DFT results

Calculations on the recoil ejection of F from the surface of OH/H-terminated Si(100)-(2×1) (one of each per dimer, all OH on the same side of the row) after replacement of 1.7 OH per nm² by F (F knocked outward at 0° to the surface normal, starting 0.66 Å below the highest atom, 1 F-Si bond to the substrate, 1.18 nm² supercell at 0 K) with PBEsol on r2SCAN geometries (remark: the same calculation in r2SCAN missed its lab check on differences between elements' cohesive energies) yield a rigid dissociation energy for loss of neutral F (no atoms relaxed) of 6.16 eV.
With r2SCAN+SOC, we obtain for C49 hafnium digermanide (r2SCAN-relaxed structure, c < a < b) a ρ₀λ product along a (constant mean free path approximation) of 20.0 ×10⁻¹⁶ Ω m², a b-axis ρ₀λ figure of merit in the constant-mean-free-path approximation of 48.8 ×10⁻¹⁶ Ω m², a ρλ along the c axis at constant λ of 17.5 ×10⁻¹⁶ Ω m² and a resistivity-mean free path product ρλ in the constant-λ approximation (from the orientationally averaged conductivity) of 23.5 ×10⁻¹⁶ Ω m².
With r2SCAN, we obtain for F_O in amorphous In-Ga-Zn-O (In:Ga:Zn = 2:1:1) (O site originally coordinated by two Zn at 1.91 and 1.95 Å and two In at 2.18 and 2.28 Å) (remark: a learned potential made the glass; not checked against measurements; one site in one model) a reaction energy Er for occupying the vacant O site from ½F2 (charge state going from 0 to +1, electron chemical potential at the CBM, negative if downhill) of -5.05 eV and a reaction energy Er for occupying the vacant O site from ½F2 (charge state going from +2 to +1, electron chemical potential at the CBM, negative if downhill) of -4.60 eV.
Calculations on interstitial C at the metastable form of the coincidence interface of NiAl(110) with N-terminated wurtzite AlN(000-1) (one solute atom per 0.93 nm², matched at 8:11 surface cells, rotated by 12.4°, AlN strained by 3.7% and -2.7%) with r2SCAN (remark: this method missed its lab check; an idealized interface, with no sites tried inside the AlN; the clean interface may be only metastable; the conductor would break within itself first; the fracture surfaces are metastable; includes a transfer of charge that parted faces wouldn't have) yield a Rice-Wang embrittlement energy per solute atom, signed negative for embrittlers and positive for cohesion enhancers, solute ending up on the AlN fracture surface of -2.46 eV and a ΔW_sep (solute on the AlN fracture surface) of -0.42 J/m².